Simulation summary

PBEsol run on Ti2Pd2Ag intermetallic, (100)-oriented film, slab thickness of about 15 Å, indexed in the ordered cell, Pd atoms nearest the surface replaced with Ni finished: vacuum work function = 4.0 eV
PBEsol run on TiAl3-type Pt3V, (100) slab, 3.8 Å thick film finished: vacuum work function = 5.5 eV
rev-vdW-DF2 run on vacancy-ordered double perovskite rubidium hexaiodopalladate, (111) slab, 19.1 Å thick film (remark: doubtful) finished: vacuum work function = 5.4 eV
LDA run on titanium nickel nitride Ti6Ni2N (#12), (100) slab, 10.1 Å thick film finished: vacuum work function = 4.6 eV
HSE06 run on Ti5Cu intermetallic (#65), (100) slab, 4.0 Å thick film finished: vacuum work function = 3.7 eV
HSE06 run on neptunium sulfide NpS2 (#129), (001) slab, 22.4 Å thick film finished: vacuum work function = 5.1 eV
PBEsol run on hafnium tungsten silicide HfWSi, (100)-oriented film, ~10 Å thick finished: vacuum work function = 3.5 eV
PBEsol+SOC run on Pt3Ag2 intermetallic, (0001)-oriented film, ~12 Å thick finished: vacuum work function = 5.9 eV
PBEsol run on scandium molybdenum carbide ScMoC2, (11-20)-oriented film, slab thickness of about 8 Å, indexed in the ordered cell, Sc atoms nearest the surface replaced with Y finished: vacuum work function = 3.3 eV
r2SCAN run on BaY3Ru intermetallic (#194), (10-10) slab, 20.2 Å thick film finished: vacuum work function = 2.7 eV
HISS run on Pt2Ni8Ga intermetallic (#12), (110) slab, 3.5 Å thick film finished: vacuum work function = 4.5 eV
HSE12 run on CaPd2Sn intermetallic (#194), (10-10) slab, 3.9 Å thick film (remark: doubtful) finished: vacuum work function = 3.5 eV
PBEsol run on UOs2 (P63/mmc), (10-10) surface, 9.3 Å film finished: vacuum work function = 4.1 eV
HSE06 run on Zr4FeAg intermetallic, (110)-oriented film, approximately 9 Å thick, with Ti on the outermost Zr sites (remark: doubtful: this k-mesh is coarse for a metal) finished: vacuum work function = 3.2 eV
HSE06 run on CoPdNi2 intermetallic (#119), (100) slab, 3.6 Å thick film (remark: doubtful) finished: vacuum work function = 4.4 eV
r2SCAN run on Zr2Pt2GaSb (I-42d), (110) surface, 4.4 Å film finished: vacuum work function = 3.9 eV
HSE06 run on CaHgSn intermetallic (#186), (10-10) slab, 8.3 Å thick film finished: vacuum work function = 4.0 eV
HSE06 run on ScNi2Cu4 intermetallic (#139), (101) slab, 11.2 Å thick film finished: vacuum work function = 4.5 eV
OFR2 run on TiGa2 (I41/amd), (001) surface, 6.0 Å film finished: vacuum work function = 4.1 eV
r2SCAN run on manganese zirconium germanide Mn2ZrGe2 (#139), (100) slab, 3.8 Å thick film finished: vacuum work function = 4.5 eV
LDA run on ScAg2Zn (P4mm), (110) surface, 4.7 Å film finished: vacuum work function = 3.8 eV
LDA run on Hf2MoPd intermetallic (#123), (110) slab, 9.3 Å thick film finished: vacuum work function = 4.5 eV
r2SCAN run on BaRh2Zn2 intermetallic (#139), (100) slab, 6.7 Å thick film finished: vacuum work function = 3.6 eV
HSE06 run on La4PdAg3 (P4/mmm), (110) surface, 10.6 Å film finished: vacuum work function = 2.8 eV